Calculations on CeNO4 [Cmcm, no. 63] (+1.5% strain applied along the [100] axis) with PBE yield a net magnetization of 0.17 μB/atom.
With r2SCAN, we obtain for SnSi4Ge5 [Imm2, no. 44] (+1% (001) biaxial strain) an energy relative to the unstrained structure of 1.870 meV/atom and a half-trace of the in-plane stress tensor (compression negative) of 1.421 GPa.
With LDA, we obtain for In2ClI [Amm2, no. 38] (+1.2% (001) biaxial strain) a volume per atom of 30.4 Å³ per atom.
With PBEsol, we obtain for TaIrCo2 [P4/mmm, no. 123] ([110]–[001] shear strain: +1.12%) a calculated energy band gap of 0.00 eV.